We ran PBE on In4Sn [C2/m, #12] and found that its shortest In–neighbor distance in the first coordination shell is 3.301 Å and its maximum first-shell bond length around indium is 3.631 Å.
When Ag2Cu3InSn2 [Pm] is calculated with r2SCAN, the shortest In–neighbor distance in the first coordination shell is 2.737 Å and the maximum first-shell bond length around indium is 3.111 Å.